Calculated properties

Sr4Ir4Ga2SnGe [I4mm, #107] / optB88-vdW / calculated band-gap energy 0.00 eV
Hf2Rh2Zn [Immm, #71] / vdW-DF-C09 / calculated band-gap energy 0.00 eV
V2CSb [P6_3/mmc, #194] / DFT-HSE06 / calculated band-gap energy 0.00 eV
La4VP2Se [P2/m, #10] / PBEsol+SOC (remark: not the ground state) / calculated band-gap energy 0.00 eV
MgAs2 [Cmce] / DFT-HSE06 / calculated band-gap energy 0.47 eV
Mg4ScAlO7 [P63/mmc] / DFT-PBEsol / calculated band-gap energy 3.40 eV
SrCu2Si2 [I4/mmm], at 16 GPa / DFT-PBEsol / calculated band-gap energy 0.00 eV
Ga2STe2 [Imm2, #44], biaxial ε∥ = +1.5%, (100) plane / DSH / calculated band-gap energy 2.68 eV
W2RuNi [P4/mmm] / DFT-HSE06 / calculated band-gap energy 0.00 eV
CuGa2PS2 [I-4m2] / DFT-HSE06 / calculated band-gap energy 1.64 eV
LiYI4 [C2/m] / HSE06+D3 / calculated band-gap energy 2.28 eV
Pd2Si [P-62m], +2% biaxial strain in the (10-10) plane / rev-vdW-DF2 / calculated band-gap energy 0.00 eV [lab value: unstrained Pd2Si (P-62m): band gap = 0 eV (a metal, no gap)]